First-principles data

Task: estimate the vdW-DF3-opt2 result for tantalum arsenide (TaAs2) [C2/m].
Answer: calculated band gap 0.00 eV

Task: estimate the r2SCAN result for Ca4Ga3Si5 [P-6m2].
Answer: spin polarisation of the current, negative for the minority spin 0.0 %